We ran r2SCAN+D4 on Br2GeH6Si in Pc and found that its formation energy from the elements is -0.19 eV atom⁻¹.